Simulation summary

Q: What does r2SCAN+rVV10 give for a suspended 6-cation-layer-thick TiO2 membrane cut parallel to the (101) plane of anatase (I41/amd) (dopants in the surface cation layer: 1 Hf for Ti in a bare 2×1 cell of 39 Å²) (remark: not checked against measurements)?
A: The ECN_av(Hf) is 5.9, the average Hf–ligand distance in the first coordination shell is 2.050 Å, the average Bader charge on the hafnium atoms is 2.61 e and the avg. bond-vector change (far from dopants) is 0.01 Å.